DFT results

- bismuth selenide (Bi$_{4}$Se$_{3}$) in C2/m, No. 12: optPBE-vdW enthalpy of formation -0.3 eV per atom
- nickel cobalt germanide (Ni$_{2}$Co$_{3}$Ge) in P$\bar{3}$m1, No. 164: SCAN (remark: doubtful) enthalpy of formation 0.0 eV per atom
- IrTl2SbO8 in Cmmm: PBEsol (remark: doubtful) enthalpy of formation -0.9 eV per atom
- Cd2 P1 Sb3 Si2 in C2, No. 5: PET-MAD-S 1.6 (machine-learned potential) enthalpy of formation 0.0 eV per atom
- La2Cu2Zn in Immm: PBEsol enthalpy of formation -0.2 eV per atom
- Bi1 P1 S1 Sr4 in I4mm, No. 107: r2SCAN enthalpy of formation -1.4 eV per atom
- Bi1 Sb1 Te3 in C2/m, No. 12: LDA (remark: doubtful: it includes the strain energy of another functional's geometry) enthalpy of formation 0.0 eV per atom
- Fe-Co-Pd compound Fe$_{3}$CoPd$_{4}$ in C2/m, No. 12: MACE-MPA-0 (machine-learned potential) enthalpy of formation 0.0 eV per atom
- C15 ZrZn$_{2}$: LDA (remark: doubtful: it includes the strain energy of another functional's geometry) enthalpy of formation -0.3 eV per atom; vs measured: formation enthalpy -148 kJ/mol (298 K)
- Ba1 Ge8 Mg3 O20 in Pm, No. 6: LDA (remark: doubtful: it includes the strain energy of another functional's geometry) enthalpy of formation -2.2 eV per atom
- Al1 H12 N1 Si3 in R3m, No. 160: r²SCAN+rVV10 enthalpy of formation -0.1 eV per atom
- Ni8 P1 Sb2 in C2/m, No. 12: PBEsol (remark: doubtful: it relaxed to a cell whose proportions differ from the given one's by over 8%) enthalpy of formation -0.3 eV per atom
- C₁₀H₁₀AuN₂Se₈ in P-1: r2SCAN (remark: doubtful: it includes the strain energy of another functional's geometry) enthalpy of formation 0.1 eV per atom
- cesium calcium tin oxide (Cs$_{2}$CaSnO$_{4}$) in P$\bar{1}$, No. 2, P-1 order: HSE06 enthalpy of formation -1.8 eV per atom
- Fe-Al compound Fe$_{8}$Al in I4/mmm, No. 139: r²SCAN-L (remark: doubtful: it includes the strain energy of another functional's geometry) enthalpy of formation -0.1 eV per atom
- strontium gold arsenide (SrAuAs) in P6$_{3}$/mmc, No. 194: r2SCAN enthalpy of formation -1.1 eV per atom
- As2 B1 In3 N2 in Pmm2, No. 25: PBEsol enthalpy of formation 0.2 eV per atom
- O4 Si1 Ti1 in I$\bar{4}$m2, No. 119: MS0 enthalpy of formation -3.0 eV per atom
- Ca2 P4 Si1 Sn1 in I$\bar{4}$, No. 82: SOGGA11 (remark: doubtful: it relaxed to a cell whose proportions differ from the given one's by over 8%) enthalpy of formation -0.7 eV per atom
- Al3 As1 In1 Sb3 in R3m, No. 160: LAK (remark: doubtful: it includes the strain energy of another functional's geometry) enthalpy of formation -0.3 eV per atom
- V-Rh-Zn compound V$_{5}$RhZn$_{2}$ in P$\bar{4}$m2, No. 115: r2SCAN enthalpy of formation -0.2 eV per atom
- Nb-Mn-Pt compound Nb$_{2}$MnPt$_{9}$ in P4/mmm, No. 123: r2SCAN (remark: doubtful: it includes the strain energy of another functional's geometry) enthalpy of formation -0.7 eV per atom
- Nb-Ti-Co compound Nb$_{2}$Ti$_{4}$Co$_{3}$ in P$\bar{3}$m1, No. 164: SevenNet-l3i5 (machine-learned potential) enthalpy of formation -0.1 eV per atom
- As1 In7 P2 Sb4 in R3m, No. 160: PET-MAD-S 1.6 (machine-learned potential) enthalpy of formation -0.3 eV per atom